Simulation summary

1. a-In–Ga–Zn–O with cation ratio In:Ga:Zn = 1:1:2, O atom (bonded to 2 In and 2 Zn; to 2 In and 1 Zn without the defect; 3.15 Å from the defect) at an O vacancy with one H 4.3 Å away (charge -1; as H on metal; the missing O was bonded to 2 In and 2 Zn; the metals nearest to the vacant site are In at 1.7 Å, Zn at 1.9 Å, Zn at 2.0 Å, Zn at 2.6 Å and Zn at 3.3 Å): r2SCAN meta-GGA (remark: such values missed their lab check; a learned potential made the glass; it may ionize in a larger cell; metals trap two of the electrons, and in HSE06 such forms are almost never as stable as charge +1; includes a lasting rearrangement of the glass) ¹⁷O C_Q -3.17 MHz, asymmetry parameter of the nuclear quadrupole interaction 0.68
2. amorphous form of In2O3, O atom (bonded to 3 In; 3.49 Å from the defect) at two interstitial H from a split H2 (charge 0; as one H on metal and a hydroxyl; the metals nearest to either H are In at 1.9 Å, In at 2.1 Å, In at 2.6 Å, In at 2.6 Å and In at 3.1 Å): HSE06 on r2SCAN geometries (remark: such values missed their lab check; a learned potential made the glass; includes a lasting rearrangement of the glass) ¹⁷O C_Q 1.89 MHz
3. a-GaZnO (Ga:Zn = 2:1), O atom (bonded to 2 Ga and 1 Zn at 1.85 to 1.97 Å), quenched, defect-free, sample ID 5: LAK on r2SCAN geometries (remark: such values missed their lab check; a learned potential made the glass) ¹⁷O C_Q 4.95 MHz
4. a-InGaO (In:Ga = 1:5), O atom (bonded to 2 In and 1 Ga; 2.80 Å from the defect) at an O vacancy holding one H (charge -1; as H on metal; the missing O was bonded to 1 In and 2 Ga; nearest metals Ga at 1.3 Å, Ga at 1.8 Å, In at 2.4 Å, Ga at 3.1 Å and Ga at 3.6 Å): LAK on r2SCAN geometries (remark: such values missed their lab check; a learned potential made the glass; the structure isn't a minimum in HSE06; it may ionize in a larger cell; metals trap two of the electrons, and in HSE06 such forms are almost never as stable as charge +1) ¹⁷O C_Q 5.57 MHz
5. amorphous Ga-Zn oxide (Ga:Zn = 1:2), O atom (bonded to 1 Ga and 3 Zn at 1.83 to 2.47 Å), defect-free, quenched sample 4: r2SCAN with semicore states (remark: such values missed their lab check; a learned potential made the glass) ¹⁷O C_Q 4.48 MHz
6. amorphous In-Ga-Zn oxide (In:Ga:Zn = 2:3:1), O atom (bonded to 1 In, 2 Ga and 1 Zn; 2.39 Å from the defect) at an O vacancy holding one H (charge +1; as H on metal; the missing O was bonded to 1 In and 2 Ga; nearest metals Ga at 1.8 Å, In at 2.2 Å, Ga at 2.5 Å, Ga at 3.4 Å and Ga at 3.8 Å): LAK on r2SCAN geometries (remark: such values missed their lab check; a learned potential made the glass) ¹⁷O C_Q -1.79 MHz
7. a-In–Ga–Zn–O with cation ratio In:Ga:Zn = 1:2:1, O atom (bonded to 2 In and 1 Ga at 2.04 to 2.16 Å), quenched, defect-free, sample ID 8: r2SCAN with semicore states (remark: such values missed their lab check; a learned potential made the glass) ¹⁷O C_Q 6.15 MHz
8. a-GaZnO (Ga:Zn = 1:5), O atom (bonded to 1 Ga and 2 Zn at 1.81 to 1.92 Å) (the lower in coupling of 2 such), quenched, defect-free, sample ID 6: r2SCAN with semicore states (remark: such values missed their lab check; a learned potential made the glass) ¹⁷O C_Q 4.19 MHz
9. a-InZnO (In:Zn = 2:1), O atom (bonded to 3 In and 1 Zn at 2.07 to 2.15 Å), quenched, defect-free, sample ID 4: r2SCAN with semicore states (remark: such values missed their lab check; a learned potential made the glass; the sign means little, as η is near 1) ¹⁷O C_Q -0.53 MHz
10. a-InGaO (In:Ga = 1:2), O atom (bonded to 1 In and 2 Ga; to 1 In and 3 Ga without the defect; 2.82 Å from the defect) at interstitial H (charge -1; as a hydroxyl; nearest metals Ga at 2.4 Å, Ga at 2.5 Å, Ga at 2.8 Å, In at 2.9 Å and In at 3.2 Å): LAK on r2SCAN geometries (remark: such values missed their lab check; a learned potential made the glass; metals trap two of the electrons, and in HSE06 such forms are almost never as stable as charge +1; includes a lasting rearrangement of the glass) ¹⁷O C_Q 3.90 MHz
11. a-In–Ga–Zn–O with cation ratio In:Ga:Zn = 3:2:1, O atom (bonded to 1 In, 1 Ga and 2 Zn; to 1 Ga and 2 Zn without the defect; 3.06 Å from the defect) at an O vacancy holding one H (charge +1; as H on metal; the missing O was bonded to 1 In, 1 Ga and 2 Zn; nearest metals Ga at 1.9 Å, Zn at 2.3 Å, In at 2.5 Å, Zn at 2.6 Å and Ga at 3.2 Å): r2SCAN meta-GGA (remark: such values missed their lab check; a learned potential made the glass; includes a lasting rearrangement of the glass) ¹⁷O C_Q 3.77 MHz, asymmetry parameter of the nuclear quadrupole interaction 0.42
12. a-InZnO (In:Zn = 1:5), O atom (bonded to 1 In and 3 Zn; 2.91 Å from the defect) at interstitial H (charge +1; as a hydroxyl; nearest metals Zn at 2.4 Å, Zn at 2.5 Å, Zn at 2.5 Å, Zn at 2.6 Å and In at 2.7 Å): HSE06 on r2SCAN geometries (remark: such values missed their lab check; a learned potential made the glass) ¹⁷O C_Q -1.94 MHz
13. a-In–Ga–Zn–O with cation ratio In:Ga:Zn = 1:3:6, O atom (bonded to 3 Zn; 3.21 Å from the defect) at an O vacancy holding two H (charge 0; as two H on metals; the missing O was bonded to 2 Ga and 1 Zn; nearest metals Ga at 1.8 Å, Ga at 1.9 Å, Zn at 2.5 Å, Ga at 2.6 Å and Zn at 3.2 Å): r2SCAN meta-GGA (remark: such values missed their lab check; a learned potential made the glass) ¹⁷O C_Q 4.16 MHz, asymmetry parameter of the nuclear quadrupole interaction 0.43
14. amorphous In-Zn oxide (In:Zn = 1:1), O atom (bonded to 1 In and 2 Zn; 3.45 Å from the defect) at interstitial H (charge +1; as a hydroxyl; nearest metals In at 2.4 Å, Zn at 2.4 Å, In at 2.7 Å, Zn at 2.7 Å and In at 2.7 Å): HSE06 on r2SCAN geometries (remark: such values missed their lab check; a learned potential made the glass) ¹⁷O C_Q -4.38 MHz
15. a-GaZnO (Ga:Zn = 1:1), O atom (bonded to 2 Ga and 1 Zn; 2.44 Å from the defect) at an O vacancy (charge +2; the missing O was bonded to 1 Ga and 3 Zn; nearest metals Ga at 2.1 Å, Zn at 2.2 Å, Zn at 2.3 Å, Zn at 2.4 Å and Zn at 3.7 Å): r2SCAN meta-GGA (remark: such values missed their lab check; a learned potential made the glass) ¹⁷O C_Q 4.66 MHz, asymmetry parameter of the nuclear quadrupole interaction 0.78
16. a-In–Ga–Zn–O with cation ratio In:Ga:Zn = 2:1:3, O atom (bonded to 1 In, 1 Ga and 2 Zn at 1.84 to 2.15 Å), quenched, defect-free, sample ID 7: r2SCAN with semicore states (remark: such values missed their lab check; a learned potential made the glass) ¹⁷O C_Q -2.36 MHz
17. amorphous In-Ga-Zn oxide (In:Ga:Zn = 1:3:2), O atom (bonded to 2 In and 2 Zn at 1.95 to 2.59 Å), defect-free, quenched sample 6: LAK on r2SCAN geometries (remark: such values missed their lab check; a learned potential made the glass) ¹⁷O C_Q 3.77 MHz
18. a-In–Ga–Zn–O with cation ratio In:Ga:Zn = 2:1:2, O atom (bonded to 2 In and 1 Zn; to 3 In and 1 Zn without the defect; 2.66 Å from the defect) at an O vacancy (charge +2; the missing O was bonded to 1 In, 1 Ga and 2 Zn; nearest metals Ga at 2.1 Å, Zn at 2.4 Å, In at 2.6 Å, Zn at 2.8 Å and In at 3.1 Å): LAK on r2SCAN geometries (remark: such values missed their lab check; a learned potential made the glass; includes a lasting rearrangement of the glass) ¹⁷O C_Q 3.89 MHz
19. amorphous form of Ga2O3, O atom (bonded to 3 Ga at 1.86 to 1.93 Å) (the 3rd highest in coupling of 3 such), quenched, defect-free, sample ID 5: LAK on r2SCAN geometries (remark: such values missed their lab check; a learned potential made the glass) ¹⁷O C_Q 4.42 MHz
20. amorphous In-Ga-Zn oxide (In:Ga:Zn = 5:1:3), O atom (bonded to 1 In and 2 Ga at 1.87 to 2.06 Å), defect-free, quenched sample 6: LAK on r2SCAN geometries (remark: such values missed their lab check; a learned potential made the glass) ¹⁷O C_Q -3.90 MHz
21. amorphous In-Zn oxide (In:Zn = 1:3), O atom (neighbours Zn at 1.93 Å (which has 4 O), Zn at 2.01 Å (5 O), In at 2.11 Å (6 O), Zn at 2.23 Å (4 O); 3.99 Å from the defect) at interstitial H (charge -1; as H on metal; nearest metals Zn at 1.5 Å, Zn at 1.8 Å, Zn at 2.1 Å, Zn at 2.7 Å and Zn at 3.1 Å): r2SCAN meta-GGA (remark: such values missed their lab check; a learned potential made the glass; usually not the lowest form at this charge) ¹⁷O C_Q 2.13 MHz, asymmetry parameter of the nuclear quadrupole interaction 0.43
22. a-In–Ga–Zn–O with cation ratio In:Ga:Zn = 4:1:1, O atom (bonded to 4 In at 2.05 to 2.53 Å), quenched, defect-free, sample ID 7: LAK on r2SCAN geometries (remark: such values missed their lab check; a learned potential made the glass) ¹⁷O C_Q -2.98 MHz
23. a-InGaO (In:Ga = 1:1), O atom (bonded to 4 In; to 2 In and 1 Ga without the defect; 3.09 Å from the defect) at an O vacancy holding one H (charge -1; as H on metal; the missing O was bonded to 1 In and 2 Ga; nearest metals Ga at 2.0 Å, Ga at 2.2 Å, In at 2.3 Å, In at 2.8 Å and In at 3.5 Å): HSE06 on r2SCAN geometries (remark: such values missed their lab check; a learned potential made the glass; metals trap two of the electrons, and in HSE06 such forms are almost never as stable as charge +1; includes a lasting rearrangement of the glass) ¹⁷O C_Q -2.95 MHz
24. a-InZnO (In:Zn = 1:2), O atom (bonded to 2 In and 2 Zn at 1.94 to 2.24 Å), quenched, defect-free, sample ID 5: LAK on r2SCAN geometries (remark: such values missed their lab check; a learned potential made the glass) ¹⁷O C_Q 1.77 MHz